DFT results

* rhombohedral InGa3P3Sb (R3m), +1% biaxial strain in the (0001) plane: r2SCAN+SOC strain-induced change in total energy 2.252 meV per atom, average in-plane stress (tensile positive) 1.497 GPa